Relaxed structures from a DFT study of a Si vacancy near the interface of SiO2 on the polar faces of 4H-SiC (model 4)

They can include metastable forms and reference structures, such as a clean host or a free molecule. Learned potentials proposed many of the starting structures, and made any amorphous part.

A periodic cell (C92H8O62Si117, charge -2), relaxed in r2SCAN:
279
Lattice="11.0972 0 0 -0.4268 11.089 0 -0.2095 -0.4619 25.8273" pbc="T T T"
C 10.233 9.244 0.568
C 1.65 0.423 0.707
C 9.76 1.159 0.729
C 6.731 1.968 0.681
C 0.776 3.361 0.734
C 8.904 4.166 0.65
C 7.194 9.996 0.671
C 4.196 10.721 0.748
C 3.778 2.63 0.823
C 5.927 4.767 0.826
C 2.954 5.594 0.818
C -0.012 6.323 0.802
C 8.056 7.071 0.803
C 2.211 8.612 0.829
C 5.069 7.804 0.888
Si 6.345 0.193 1.248
Si 8.472 2.409 1.308
Si 9.782 7.551 1.336
Si 0.823 9.787 1.349
Si 8.934 10.494 1.269
Si 3.349 0.896 1.374
Si 0.373 1.633 1.382
Si 2.494 3.869 1.385
Si 10.614 4.608 1.371
Si 7.637 5.342 1.39
Si 4.653 6.066 1.409
Si 1.703 6.85 1.387
Si 6.782 8.281 1.411
Si 5.454 3.099 1.528
Si 3.861 9.069 1.613
C 6.409 0.172 3.145
C 3.328 0.915 3.222
C 8.501 2.385 3.205
C 9.775 7.548 3.235
C 0.807 9.76 3.239
C 8.936 10.486 3.183
C 0.392 1.614 3.272
C 2.5 3.87 3.272
C 10.623 4.59 3.256
C 7.634 5.32 3.273
C 4.666 6.082 3.303
C 1.689 6.869 3.298
C 6.792 8.29 3.285
C 5.486 3.09 3.354
C 3.844 9.132 3.463
Si 1.682 0.367 3.933
Si 9.77 1.126 3.854
Si 6.805 1.852 3.882
Si 3.755 2.602 3.929
Si 0.804 3.345 3.894
Si 8.917 4.084 3.886
Si 5.927 4.829 3.928
Si 2.944 5.593 3.909
Si -0.035 6.325 3.883
Si 8.068 7.048 3.893
Si 10.199 9.262 3.872
Si 7.222 10.02 3.856
Si 5.095 7.828 3.972
Si 2.109 8.604 3.99
Si 4.273 10.962 3.986
C 9.774 1.098 5.744
C 6.791 1.789 5.746
C 7.263 9.978 5.744
C 1.71 0.223 5.849
C 3.779 2.52 5.777
C 0.802 3.294 5.77
C 8.895 4.041 5.769
C 5.917 4.804 5.793
C 2.935 5.583 5.784
C -0.058 6.28 5.765
C 8.05 7.012 5.775
C 5.078 7.843 5.831
C 10.185 9.227 5.755
C 2.068 8.689 5.881
Si 5.066 0.922 6.162
Si 8.072 0.599 6.385
Si 2.101 2.02 6.392
Si 10.187 2.811 6.391
Si 7.172 3.516 6.395
Si 4.206 4.258 6.387
Si 1.229 5.039 6.383
Si 9.325 5.769 6.39
Si 6.328 6.548 6.422
Si 3.356 7.36 6.419
Si 0.376 8.028 6.405
Si 8.486 8.741 6.385
Si -0.473 10.943 6.388
Si 5.526 9.644 6.482
C 2.269 10.181 6.496
C 2.426 10.19 8.115
C 5.04 1.267 8.226
C 11.008 -0.14 8.283
C 8.044 0.581 8.294
C 2.055 2.071 8.28
C 10.172 2.8 8.301
C 7.184 3.524 8.298
C 4.205 4.269 8.27
C 1.213 5.025 8.27
C 9.311 5.752 8.286
C 6.325 6.494 8.306
C 3.351 7.255 8.302
C 0.335 7.978 8.296
C 8.466 8.723 8.287
C 5.514 9.442 8.371
Si 3.788 2.517 8.841
Si 1.636 0.335 8.856
Si 9.734 1.071 8.926
Si 6.726 1.783 8.88
Si 0.787 3.304 8.901
Si 8.892 4.026 8.919
Si 5.901 4.757 8.897
Si 2.931 5.507 8.868
Si -0.074 6.245 8.883
Si 8.029 6.993 8.891
Si 5.057 7.738 8.933
Si 2.05 8.498 8.864
Si 10.166 9.23 8.897
Si 7.201 9.953 8.946
Si 4.168 10.667 8.855
C 1.649 0.361 10.749
C 3.78 2.54 10.743
C 2.927 5.487 10.745
C 9.732 1.067 10.845
C 6.755 1.808 10.813
C 0.778 3.313 10.808
C 8.902 4.034 10.836
C 5.896 4.756 10.793
C -0.068 6.243 10.764
C 8.023 6.987 10.77
C 5.043 7.731 10.835
C 2.066 8.477 10.763
C 10.168 9.232 10.786
C 4.176 10.667 10.819
C 7.201 9.956 10.855
Si 1.655 6.726 11.339
Si 9.747 7.487 11.331
Si 3.351 0.849 11.408
Si 0.356 1.578 11.396
Si 5.452 3.023 11.419
Si 2.516 3.754 11.39
Si 7.595 5.259 11.409
Si 4.612 5.996 11.393
Si 6.761 8.227 11.432
Si 0.798 9.732 11.35
Si 6.321 0.089 11.451
Si 8.459 2.312 11.469
Si 10.611 4.552 11.479
Si 3.743 8.951 11.465
Si 8.9 10.424 11.515
C 1.688 6.672 13.191
C 9.74 7.484 13.155
C 0.836 9.776 13.204
C 3.386 1.004 13.341
C 0.338 1.585 13.266
C 2.623 3.641 13.304
C 7.559 5.248 13.303
C 4.591 6 13.272
C 6.769 8.217 13.332
C 6.329 0.093 13.371
C 8.447 2.33 13.408
C 5.3 2.983 13.351
C 10.639 4.578 13.501
C 3.724 8.95 13.463
C 8.908 10.391 13.561
C 3.764 2.548 13.775
Si 8.089 6.989 13.823
Si 1.657 0.395 13.859
Si 0.853 3.26 13.947
Si 5.802 4.742 13.886
Si 2.921 5.434 13.86
Si -0.005 6.45 13.932
Si 5.075 7.681 13.927
Si 1.895 8.401 13.925
Si 10.34 9.08 13.944
Si 9.767 1.086 13.998
Si 6.714 1.831 13.988
Si 8.853 4.082 14.014
Si 4.17 10.733 13.961
Si 7.12 9.915 14.058
H 3.747 2.563 14.869
C 0.376 7.985 15.157
O 8.414 6.949 15.445
O 1.486 0.425 15.517
O 5.636 4.858 15.525
O 2.794 5.404 15.502
O 10.043 1.205 15.639
O 6.897 1.89 15.629
O 0.885 3.005 15.602
O 5.35 7.469 15.552
O 4.221 10.671 15.615
O 8.598 4.315 15.651
O 6.734 9.845 15.696
Si 0.463 1.526 16.163
H 0.383 8.041 16.238
Si 8.435 5.709 16.489
Si 5.588 6.167 16.498
Si 5.417 10.201 16.607
Si 2.874 5.465 17.106
Si 6.704 1.827 17.222
O 7.02 5.979 17.299
O 9.752 5.712 17.423
O 1.42 6.065 17.539
O 4.283 6.23 17.472
O 6.222 0.34 17.585
O 5.512 2.851 17.583
O 0.569 1.456 17.759
O 4.825 9.183 17.753
O 3.169 4.08 17.898
O 8.008 2.01 18.188
Si -0.047 6.186 18.239
O -0.368 7.747 18.571
Si 4.455 3.423 18.652
O 10.5 10.371 19.119
Si 0.238 0.865 19.217
Si 4.583 9.595 19.314
O 3.958 -0.276 19.519
O 3.747 2.272 19.491
O 0.027 5.236 19.572
Si -0.018 8.941 19.602
O 5.375 4.317 19.671
O 1.587 8.993 19.72
O 10.101 1.753 19.804
Si 8.481 1.96 19.753
O 5.993 9.917 19.979
O 1.585 0.922 20.123
Si 3.206 0.966 20.219
O 2.235 6.459 20.232
O 4.025 8.339 20.181
O 7.913 3.376 20.352
Si 2.521 8.013 20.611
O 7.904 0.763 20.696
Si 6.438 3.893 20.84
Si 1.067 5.457 20.776
O 8.301 9.326 20.962
O -0.502 8.491 21.081
Si 7.06 10.337 21.079
O 1.791 4.158 21.424
O 5.804 2.599 21.568
O 8.571 6.779 21.702
O 3.637 1.111 21.784
Si 9.176 8.277 21.812
O 6.565 5.143 21.852
O 0.386 6.193 22.047
O 2.137 8.226 22.184
Si 4.584 2.19 22.527
O 6.525 10.073 22.586
Si 7.497 6.123 22.738
O 3.813 3.558 22.923
Si 2.452 4.391 22.913
Si 1.391 7.046 23.034
O 2.619 5.977 23.285
O 6.622 7.389 23.339
O 9.213 8.556 23.414
Si 6.236 8.952 23.738
O 5.224 1.593 23.89
O 8.262 5.213 23.875
O 7.662 2.612 24.043
O 4.633 9.049 23.963
O 2.967 -0.341 24.148
O 1.002 1.461 24.114
O 10.146 3.297 24.1
O 1.506 3.942 24.111
O -0.022 10.089 24.065
O 0.355 7.501 24.183
Si 10.391 8.709 24.542
Si 8.676 3.775 24.595
Si 1.473 0.027 24.694
Si 0.489 2.871 24.724
Si 6.286 2.339 24.877
Si 3.472 9.65 24.916
O 7.067 9.438 25.036
O 5.75 3.899 25.222
O 2.47 8.353 25.256
H 9.577 0.708 25.457
H -0.192 5.845 25.536
H 7.808 6.615 25.54
H 3.63 2.202 25.558
H 2.766 5.169 25.556
H 4.764 7.37 25.626

A periodic cell (C92H8O62Si117, charge +1, net moment 1 μB), relaxed in r2SCAN:
279
Lattice="11.0972 0 0 -0.4268 11.089 0 -0.2095 -0.4619 25.8273" pbc="T T T"
C 8.874 4.091 0.65
C 10.208 9.192 0.572
C 1.643 0.362 0.736
C 9.739 1.098 0.743
C 6.702 1.886 0.705
C 0.755 3.295 0.725
C 7.164 9.946 0.7
C 3.764 2.547 0.838
C 5.912 4.692 0.813
C 2.937 5.508 0.782
C -0.058 6.25 0.765
C 8.032 7.011 0.792
C 2.171 8.532 0.787
C 4.166 10.633 0.782
C 5.05 7.722 0.861
Si 6.296 0.126 1.29
Si 8.444 2.343 1.306
Si 10.582 4.535 1.339
Si 1.666 6.758 1.296
Si 9.756 7.497 1.306
Si 0.799 9.72 1.329
Si 8.909 10.436 1.268
Si 3.343 0.819 1.395
Si 0.355 1.574 1.373
Si 2.472 3.788 1.353
Si 7.62 5.28 1.369
Si 4.636 5.982 1.362
Si 6.759 8.22 1.386
Si 5.441 3.033 1.522
Si 3.814 8.95 1.559
C 6.312 0.101 3.249
C 8.469 2.318 3.224
C 10.595 4.518 3.234
C 1.644 6.74 3.222
C 9.756 7.502 3.218
C 8.898 10.441 3.196
C 3.353 0.835 3.282
C 0.384 1.552 3.28
C 2.487 3.785 3.254
C 7.622 5.276 3.264
C 4.648 5.999 3.268
C 6.762 8.243 3.273
C 0.794 9.695 3.265
C 5.478 3.044 3.357
C 3.764 8.961 3.422
Si 2.929 5.505 3.848
Si -0.077 6.247 3.829
Si 10.166 9.221 3.846
Si 1.686 0.323 3.933
Si 9.757 1.077 3.857
Si 6.775 1.814 3.9
Si 3.763 2.563 3.916
Si 0.785 3.294 3.874
Si 8.896 4.035 3.873
Si 5.925 4.783 3.909
Si 8.051 7.008 3.868
Si 5.077 7.723 3.914
Si 2.031 8.422 3.894
Si 7.183 9.972 3.863
Si 4.173 10.717 3.967
C 2.916 5.525 5.734
C -0.065 6.248 5.72
C 10.204 9.236 5.732
C 9.797 1.073 5.755
C 6.79 1.829 5.784
C 3.788 2.594 5.787
C 0.794 3.296 5.755
C 8.909 4.041 5.762
C 5.93 4.804 5.784
C 8.048 7.021 5.758
C 5.043 7.768 5.782
C 7.165 9.986 5.759
C 1.822 0.281 5.858
C 4.051 10.745 5.882
Si 0.336 7.957 6.334
Si 8.072 0.603 6.415
Si 5.071 1.375 6.437
Si 2.098 2.098 6.415
Si 10.191 2.809 6.402
Si 7.211 3.561 6.416
Si 4.226 4.308 6.396
Si 1.213 5.019 6.373
Si 9.32 5.77 6.386
Si 6.345 6.523 6.416
Si 3.384 7.193 6.381
Si 8.463 8.748 6.391
Si 5.434 9.511 6.435
Si -0.411 10.944 6.408
C 2.625 10.639 6.547
C 2.542 10.332 8.087
C 1.225 5.057 8.248
C 3.352 7.291 8.233
C 0.393 8.03 8.214
C -0.044 -0.102 8.283
C 8.063 0.623 8.307
C 5.092 1.387 8.315
C 2.084 2.139 8.286
C 10.191 2.833 8.302
C 7.218 3.584 8.308
C 4.222 4.327 8.267
C 9.338 5.797 8.269
C 6.34 6.542 8.289
C 8.483 8.761 8.274
C 5.503 9.507 8.314
Si 2.1 8.571 8.799
Si 1.672 0.417 8.872
Si 9.762 1.109 8.943
Si 3.797 2.609 8.91
Si 0.796 3.351 8.921
Si 8.927 4.075 8.939
Si 5.925 4.81 8.917
Si 2.93 5.542 8.872
Si -0.044 6.285 8.868
Si 8.051 7.031 8.894
Si 5.07 7.787 8.915
Si 10.191 9.272 8.88
Si 7.217 9.996 8.941
Si 4.226 10.753 8.92
Si 6.795 1.865 8.951
C 1.68 0.414 10.74
C 2.946 5.544 10.729
C -0.041 6.3 10.736
C 2.098 8.548 10.697
C 9.759 1.109 10.843
C 6.792 1.866 10.841
C 3.801 2.604 10.772
C 0.8 3.365 10.809
C 8.933 4.086 10.838
C 5.918 4.806 10.793
C 8.044 7.032 10.756
C 5.058 7.783 10.799
C 10.199 9.271 10.754
C 7.217 9.998 10.836
C 4.215 10.732 10.824
Si 1.678 6.791 11.32
Si 9.769 7.533 11.323
Si 0.823 9.782 11.338
Si 3.376 0.906 11.431
Si 0.379 1.628 11.406
Si 2.53 3.814 11.414
Si 7.62 5.307 11.42
Si 4.632 6.048 11.392
Si 6.782 8.271 11.429
Si 6.361 0.142 11.478
Si 8.497 2.365 11.496
Si 5.481 3.081 11.451
Si 10.638 4.609 11.493
Si 3.767 9.005 11.461
Si 8.925 10.463 11.514
C 9.761 7.53 13.138
C 1.711 6.73 13.164
C 0.861 9.823 13.179
C 3.412 1.052 13.347
C 0.364 1.632 13.261
C 2.643 3.695 13.313
C 7.58 5.295 13.298
C 4.611 6.05 13.258
C 6.787 8.261 13.316
C 6.357 0.141 13.376
C 8.477 2.378 13.414
C 5.325 3.033 13.363
C 3.746 8.999 13.434
C 10.666 4.631 13.496
C 8.931 10.433 13.538
C 3.788 2.6 13.781
Si 8.111 7.034 13.823
Si 1.679 0.44 13.865
Si 5.823 4.795 13.898
Si 2.94 5.49 13.868
Si 0.02 6.504 13.924
Si 5.096 7.728 13.926
Si 1.916 8.451 13.915
Si 10.365 9.126 13.932
Si 9.792 1.128 14.001
Si 6.742 1.88 14.015
Si 0.874 3.305 13.965
Si 8.876 4.134 14.026
Si 4.197 10.775 13.971
Si 7.143 9.955 14.064
H 3.767 2.614 14.874
C 0.403 8.036 15.14
O 8.443 6.998 15.432
O 1.501 0.457 15.51
O 5.647 4.916 15.524
O 2.802 5.471 15.498
O 5.362 7.519 15.541
O 10.063 1.23 15.631
O 6.929 1.933 15.642
O 0.897 3.032 15.606
O 8.608 4.368 15.646
O 4.246 10.675 15.611
O 6.761 9.873 15.687
Si 0.477 1.551 16.18
H 0.408 8.087 16.222
Si 8.455 5.764 16.494
Si 5.6 6.223 16.508
Si 5.443 10.215 16.617
Si 2.885 5.513 17.114
Si 6.711 1.858 17.243
O 7.037 6.042 17.29
O 9.779 5.758 17.404
O 1.434 6.119 17.53
O 4.294 6.282 17.469
O 6.239 0.363 17.575
O 5.501 2.87 17.571
O 0.569 1.46 17.765
O 4.863 9.193 17.758
O 3.181 4.121 17.889
O 7.998 2.038 18.224
Si -0.03 6.222 18.243
O -0.361 7.774 18.589
Si 4.45 3.44 18.652
Si 0.227 0.884 19.234
O 10.48 10.392 19.152
Si 4.566 9.622 19.31
O 3.918 -0.262 19.442
O 3.735 2.294 19.492
O 0.045 5.242 19.552
Si -0.031 8.964 19.634
O 5.379 4.316 19.678
O 10.106 1.791 19.812
Si 8.485 1.974 19.787
O 1.571 9.018 19.777
O 5.939 10.008 20.014
O 1.574 0.945 20.131
Si 3.193 0.969 20.19
O 2.246 6.47 20.239
O 4.016 8.37 20.19
O 7.903 3.376 20.404
Si 2.52 8.025 20.631
O 7.951 0.757 20.738
Si 1.08 5.453 20.76
Si 6.419 3.889 20.861
O 8.23 9.26 20.951
O 10.566 8.497 21.107
Si 7.051 10.343 21.093
O 1.803 4.151 21.41
O 5.782 2.602 21.602
O 8.575 6.738 21.745
O 3.64 1.061 21.759
Si 9.142 8.254 21.809
O 6.525 5.139 21.883
O 0.386 6.173 22.037
O 2.142 8.205 22.218
Si 4.556 2.144 22.525
O 6.535 10.065 22.615
Si 7.482 6.092 22.758
Si 2.428 4.358 22.91
O 3.759 3.48 22.983
Si 1.383 7.013 23.032
O 2.603 5.938 23.316
O 6.641 7.367 23.404
O 9.179 8.558 23.421
Si 6.247 8.938 23.746
O 5.192 1.513 23.89
O 8.226 5.146 23.898
O 4.641 9.006 23.985
O 1.014 1.415 24.13
O 7.643 2.513 24.06
O 10.108 3.209 24.107
O 1.444 3.925 24.097
O -0.02 10.047 24.096
O 2.976 -0.366 24.176
O 0.331 7.454 24.189
Si 10.372 8.665 24.521
Si 8.64 3.701 24.578
Si 1.477 -0.016 24.7
Si 0.466 2.822 24.699
Si 6.259 2.241 24.865
Si 3.466 9.598 24.904
O 7.028 9.476 25.072
O 5.73 3.804 25.227
O 2.449 8.307 25.235
H 9.554 0.651 25.47
H 2.762 5.06 25.518
H -0.268 5.773 25.496
H 7.779 6.551 25.528
H 3.624 2.089 25.572
H 4.761 7.294 25.596

A periodic cell (C92H8O62Si117, charge +1, net moment 1 μB), relaxed in r2SCAN:
279
Lattice="11.0972 0 0 -0.4268 11.089 0 -0.2095 -0.4619 25.8273" pbc="T T T"
C 10.206 9.212 0.543
C 8.885 4.118 0.647
C 1.641 0.393 0.693
C 9.736 1.121 0.719
C 6.713 1.916 0.687
C 0.761 3.328 0.71
C 2.179 8.561 0.743
C 7.172 9.962 0.675
C 4.178 10.667 0.72
C 3.769 2.581 0.816
C 5.923 4.714 0.806
C 2.945 5.536 0.774
C -0.044 6.276 0.76
C 8.046 7.028 0.786
C 5.072 7.733 0.809
Si 6.31 0.15 1.242
Si 8.915 10.456 1.248
Si 3.347 0.845 1.344
Si 0.352 1.605 1.335
Si 8.45 2.37 1.296
Si 2.478 3.82 1.347
Si 10.594 4.566 1.34
Si 1.679 6.792 1.292
Si 9.768 7.518 1.299
Si 0.799 9.746 1.281
Si 7.629 5.301 1.368
Si 4.646 6.005 1.35
Si 6.77 8.236 1.369
Si 5.446 3.056 1.507
Si 3.842 8.97 1.482
C 6.339 0.124 3.193
C 3.354 0.854 3.235
C 0.369 1.593 3.233
C 8.472 2.343 3.22
C 10.608 4.556 3.243
C 1.665 6.8 3.217
C 9.765 7.521 3.213
C 0.789 9.724 3.186
C 8.904 10.458 3.181
C 5.479 3.06 3.345
C 2.493 3.82 3.253
C 7.628 5.291 3.263
C 4.658 6.018 3.257
C 6.776 8.254 3.258
C 3.812 8.984 3.317
Si 1.657 0.348 3.83
Si 9.757 1.096 3.835
Si -0.046 6.296 3.84
Si 2.079 8.521 3.847
Si 10.18 9.238 3.831
Si 7.189 9.984 3.838
Si 6.774 1.824 3.879
Si 3.761 2.577 3.892
Si 0.79 3.317 3.863
Si 8.907 4.058 3.871
Si 5.927 4.798 3.901
Si 2.933 5.554 3.855
Si 8.062 7.023 3.864
Si 5.085 7.743 3.895
Si 4.204 10.722 3.862
C 1.791 0.224 5.744
C 9.789 1.081 5.745
C -0.026 6.307 5.744
C 10.169 9.241 5.736
C 7.151 9.988 5.748
C 6.755 1.802 5.777
C 3.777 2.591 5.775
C 0.808 3.283 5.757
C 8.912 4.048 5.766
C 5.926 4.8 5.782
C 2.925 5.589 5.751
C 8.055 7.02 5.759
C 5.072 7.756 5.777
C 2.116 8.705 5.754
C 4.012 10.668 5.774
C 2.497 10.23 5.943
Si 8.061 0.596 6.396
Si 5.009 1.312 6.399
Si 2.103 2.031 6.377
Si 10.194 2.81 6.39
Si 7.195 3.55 6.404
Si 4.208 4.329 6.383
Si 1.233 5.041 6.367
Si 9.346 5.793 6.38
Si 6.347 6.525 6.402
Si 3.35 7.343 6.375
Si 0.398 8.068 6.369
Si 8.454 8.753 6.376
Si 5.418 9.492 6.391
Si -0.425 10.931 6.365
C -0.014 -0.137 8.273
C 8.064 0.604 8.301
C 5.04 1.322 8.306
C 2.097 2.065 8.275
C 10.191 2.816 8.299
C 7.201 3.555 8.306
C 4.213 4.314 8.27
C 1.23 5.038 8.258
C 9.339 5.789 8.276
C 6.334 6.527 8.293
C 3.355 7.311 8.275
C 0.388 8.046 8.277
C 8.463 8.754 8.278
C 5.452 9.493 8.305
Si 9.767 1.097 8.942
Si 6.78 1.831 8.943
Si 3.789 2.591 8.907
Si 0.793 3.323 8.918
Si 8.919 4.059 8.932
Si 5.917 4.794 8.914
Si 2.929 5.538 8.885
Si -0.045 6.271 8.887
Si 8.043 7.017 8.896
Si 5.062 7.763 8.932
Si 10.173 9.252 8.906
Si 7.197 9.986 8.943
Si 1.652 0.392 8.954
Si 2.084 8.495 8.956
Si 4.215 10.712 9.01
C 1.672 0.387 10.794
C 9.754 1.089 10.847
C 6.778 1.841 10.839
C 3.793 2.579 10.776
C 0.798 3.338 10.813
C 8.924 4.065 10.837
C 5.911 4.788 10.797
C 2.94 5.523 10.75
C -0.047 6.276 10.759
C 8.038 7.016 10.764
C 5.056 7.768 10.825
C 2.085 8.51 10.804
C 10.185 9.258 10.783
C 7.204 9.982 10.845
C 4.204 10.705 10.883
Si 9.759 7.513 11.341
Si 0.362 1.615 11.43
Si 2.526 3.793 11.425
Si 7.613 5.289 11.424
Si 4.629 6.028 11.409
Si 1.665 6.744 11.372
Si 6.777 8.251 11.445
Si 0.801 9.756 11.396
Si 6.362 0.124 11.502
Si 3.371 0.894 11.471
Si 8.486 2.347 11.495
Si 5.474 3.064 11.455
Si 10.627 4.584 11.499
Si 3.768 8.972 11.525
Si 8.912 10.447 11.531
C 1.703 6.701 13.209
C 9.756 7.512 13.157
C 0.85 9.806 13.229
C 0.354 1.615 13.281
C 2.637 3.674 13.325
C 7.574 5.276 13.304
C 4.607 6.032 13.277
C 6.784 8.245 13.333
C 6.351 0.124 13.394
C 3.404 1.036 13.376
C 8.467 2.359 13.415
C 5.318 3.015 13.37
C 10.656 4.609 13.503
C 3.742 8.978 13.485
C 8.921 10.418 13.557
C 3.782 2.585 13.799
Si 8.104 7.013 13.838
Si 1.669 0.427 13.897
Si 5.821 4.776 13.91
Si 2.94 5.465 13.893
Si 9.781 1.113 14.019
Si 6.736 1.865 14.025
Si 0.865 3.291 13.978
Si 8.867 4.113 14.031
Si 0.005 6.479 13.951
Si 5.098 7.705 13.955
Si 1.905 8.427 13.959
Si 10.35 9.104 13.964
Si 4.194 10.762 14.002
Si 7.138 9.938 14.083
H 3.767 2.607 14.892
C 0.383 8.009 15.172
O 8.434 6.971 15.447
O 1.493 0.455 15.538
O 5.651 4.89 15.536
O 2.813 5.439 15.519
O 10.054 1.224 15.648
O 6.928 1.92 15.648
O 0.886 3.028 15.619
O 5.375 7.491 15.564
O 4.25 10.689 15.639
O 8.604 4.343 15.651
O 6.755 9.856 15.703
Si 0.467 1.551 16.201
H 0.38 8.06 16.254
Si 8.454 5.735 16.506
Si 5.605 6.192 16.529
Si 5.447 10.213 16.64
Si 2.886 5.494 17.135
Si 6.719 1.853 17.252
O 7.041 6.006 17.309
O 9.784 5.729 17.405
O 1.434 6.103 17.537
O 4.297 6.259 17.487
O 6.266 0.354 17.595
O 5.499 2.853 17.574
O 0.567 1.473 17.784
O 4.855 9.187 17.766
O 3.177 4.1 17.902
O 8.014 2.054 18.215
Si -0.032 6.209 18.248
O -0.367 7.766 18.57
Si 4.453 3.425 18.661
O 10.487 10.387 19.14
Si 0.232 0.878 19.247
Si 4.567 9.609 19.323
O 3.926 -0.272 19.465
O 3.738 2.279 19.498
O 0.037 5.237 19.561
Si -0.028 8.955 19.616
O 5.384 4.311 19.673
O 1.575 9.004 19.747
O 10.111 1.787 19.825
Si 8.493 1.983 19.783
O 5.949 9.982 20.01
O 1.578 0.93 20.144
Si 3.198 0.961 20.206
O 2.238 6.463 20.234
O 4.017 8.353 20.192
O 7.916 3.388 20.394
Si 2.514 8.018 20.622
O 7.939 0.765 20.712
Si 1.076 5.449 20.767
Si 6.43 3.89 20.855
O 8.256 9.28 20.926
O 10.575 8.483 21.087
Si 7.064 10.346 21.077
O 1.807 4.15 21.409
O 5.801 2.592 21.583
O 8.563 6.747 21.713
O 3.646 1.073 21.771
Si 9.147 8.256 21.787
O 6.527 5.138 21.877
O 0.386 6.17 22.043
O 2.131 8.214 22.202
Si 4.574 2.159 22.518
O 6.562 10.081 22.601
Si 7.48 6.106 22.742
Si 2.452 4.372 22.901
O 3.795 3.512 22.952
Si 1.384 7.023 23.03
O 2.614 5.955 23.3
O 6.632 7.38 23.373
O 9.178 8.557 23.396
Si 6.249 8.95 23.723
O 5.209 1.539 23.886
O 8.23 5.179 23.888
O 4.64 9.038 23.931
O 7.662 2.547 24.048
O 2.96 -0.342 24.128
O 0.979 1.435 24.099
O 10.126 3.275 24.092
O 1.489 3.926 24.097
O -0.03 10.059 24.064
O 0.327 7.467 24.179
Si 10.365 8.678 24.501
Si 8.652 3.738 24.573
Si 1.463 0.007 24.661
Si 0.473 2.852 24.686
Si 6.277 2.275 24.855
Si 3.464 9.629 24.851
O 7.036 9.468 25.049
O 5.748 3.837 25.216
O 2.458 8.326 25.183
H 9.531 0.672 25.446
H 2.771 5.084 25.51
H -0.257 5.794 25.492
H 7.797 6.562 25.522
H 4.812 7.27 25.543
H 3.627 2.147 25.55
